gaseous Cu(iPr-amd), 10 Pa in 100 Pa of N2, iPr-amd: N,N'-diisopropylacetamidinate by unimolecular rate theory on PBE0-D3(BJ) (remark: the same calculation in ωB97M-V missed its lab check on main-group rates; the vapour is mostly oligomers, which may decompose faster; faster routes may be missing) => log10 of the total one-step unimolecular decomposition rate by way of monomers in s⁻¹ (400 °C) -1.5